Computed values

Crystal; Space group; Functional; Calculated E_gap [eV]
Hf2ZrTiSi4; Pm; TPSS; 0.00